{"formula": "hexafluorobutadiene adsorbed on dried amorphous SiO2, with strained, exposed Si and 1.4 free OH per nm²", "case": "adsorbed without dissociation, 0.69/nm²", "xc": "r²SCAN+rVV10", "remark": "one small patch, and a learned potential made the glass; the surface is metastable, as it has a lower form; at best metastable, as a reacted form is lower in r2SCAN+rVV10", "smallest H-acceptor separation among surface-donated O-H···F hydrogen bonds [Å]": 1.95}
{"formula": "Sn(tBu)(NMe2)3 adsorbed on hydroxylated α-Al2O3(0001), with 15.3 bridging OH per nm²", "case": "adsorbed without dissociation, 0.73/nm²", "xc": "r²SCAN+rVV10", "smallest H-acceptor separation among surface-donated O-H···N hydrogen bonds [Å]": 2.08, "maximum adsorption-induced Sn–N bond length change [Å]": 0.025, "maximum adsorption-induced C–N bond length change [Å]": 0.013}
{"formula": "H2O adsorbed on Si(100)-(2×1) with one NH2 and one H per dimer, all NH2 on the same side of the row", "case": "adsorbed without dissociation, 0.85/nm²", "xc": "r²SCAN+rVV10", "shortest H···N hydrogen-bond distance (adsorbate O-H donor) [Å]": 1.90, "maximum adsorption-induced O–H bond length change [Å]": 0.022}
{"formula": "SiH2(NHtBu)2 adsorbed on β-Si3N4(0001) with 6.0 OH and 6.0 NH per nm²", "case": "coverage 0.67 per nm², intact", "xc": "r²SCAN+rVV10", "remark": "the surface is metastable, as it has a lower form", "smallest H-acceptor separation among surface-donated O-H···N hydrogen bonds [Å]": 1.72, "maximum adsorption-induced Si–N bond length change [Å]": 0.042, "maximum adsorption-induced C–N bond length change [Å]": 0.023}